DFT results

At the LDA level, CuSe [P4/nmm] (+1.6% biaxial strain in the (001) plane) shows a calculated energy gap of 0.0 eV.

At the revPBE level, C1 In1 V2 [P63/mmc] shows a calculated energy gap of 0.0 eV.

According to HSE06, Ag1 O3 Ta1 [Cmcm] has a calculated energy gap of 3.3 eV.

At the r2SCANh level, Ga1 In1 O6 Sc2 [P-3m1] (uniaxially strained by -1.5% along [0001]) shows a calculated energy gap of 3.3 eV.